When trigonal SnC3Si20 (space group #156) is calculated with MACE-MPA-0 (machine-learned potential) (remark: doubtful: the cell and its end members may not have kept one structure), the energy of mixing from SnSi5 and CSi5 in the P3m1 structure is 0.055 meV/atom.

When monoclinic SnCSi10 (space group #6) is calculated with r2SCAN meta-GGA (remark: doubtful: it includes the strain energy of another functional's geometry), the energy of mixing from SnSi5 and CSi5 in the P3m1 structure is -8.549 meV/atom.